| Crystal | Symmetry | Case | Method | Remark | Result |
|---|---|---|---|---|---|
| InAg3La3 | P-1 | neutral interstitial boron atom (B_i), 28-atom supercell, elemental reference states | SevenNet-l3i5 (machine-learned potential) | - | E_f 0.64 eV |
| σ-Ni2P2O7 | P21/c | (010) surface, 14.7 Å film | CHGNet 0.3.0 (machine-learned potential) | not the ground state | surface energy per unit area 0.35 J/m^2 |